Computed values

Q: What does r2SCAN give for cubic perovskite CsF₃Hg [Pm3̄m, #221]?
A: The electron–LO-phonon coupling constant αe is 3.25, the electron-polaron binding energy Eb is 104 meV, the conduction-band polaron mass is 0.71 m_e and the average ħω_LO is 31 meV.

Task: estimate the r2SCAN result for monoclinic BeLiN [P2₁/c, #14].
Answer: electron–LO-phonon coupling constant αe 1.23, electron-polaron binding energy Eb 118 meV, conduction-band polaron mass 0.73 m_e, hole Fröhlich coupling constant 2.58, binding energy of the hole polaron 252 meV and m_pol (holes) 4.3 m_e

Task: estimate the r2SCAN result for rhombohedral Ag₃F₇Ti [R3m, #160].
Answer: electron–LO-phonon coupling constant αe 2.86, electron-polaron binding energy Eb 123 meV, conduction-band polaron mass 1.3 m_e and average ħω_LO 42 meV

Q: What does r2SCAN+rVV10 and r2SCAN give for MgSe₄Y₂ spinel?
A: The electron–LO-phonon coupling constant αe is 1.26, the electron-polaron binding energy Eb is 40 meV, the conduction-band polaron mass is 0.48 m_e, the hole Fröhlich coupling constant is 1.89, the binding energy of the hole polaron is 60 meV and the m_pol (holes) is 1.5 m_e.